DFT results

[PET-OMat-S (machine-learned potential)] Ni2AgGe in Fm-3m (remark: without LO-TO splitting): maximum zone-center phonon frequency (no LO-TO splitting) = 212 cm⁻¹
[PBEsol] ZnBeS2 in P-4m2, -0.5% uniaxial strain along [100]: effective mass of electrons = 0.40 mₑ
[PBE] HfSiC2 in R3m: wavenumber of the lowest-lying optical phonon at the Brillouin zone centre (negative if imaginary) = 134.4 cm⁻¹
[PBEsol] CsCl-type ZnY, +2% biaxial strain in the (001) plane, other dimensions held: mean NN distance = 3.091 Å, shortest Y–neighbor distance in the first coordination shell = 3.091 Å, maximum first-shell Y–neighbour separation r_max = 3.091 Å